Calculations on a neutral Si atom on Ga's site in clean GaAs(001)-c(4×4)β, strained by −3.0% in its plane (1.20 nm² slab cell) with HSE06-D3(BJ)//r²SCAN+rVV10 (remark: r2SCAN+rVV10 missed its lab check; its electronic state is in doubt) yield a segregation energy from the ninth atomic layer to the third atomic layer (negative if favourable) of -0.94 eV, a segregation energy from the ninth atomic layer to the fifth atomic layer (negative if favourable) of -0.43 eV and a segregation energy from the ninth atomic layer to the seventh atomic layer (negative if favourable) of -0.24 eV.